DFT results

formula & method & theoretical E_gap [eV] \\
\hline
orthorhombic arsenic pentoxide & hybrid DFT (HSE06) & 3.9 \\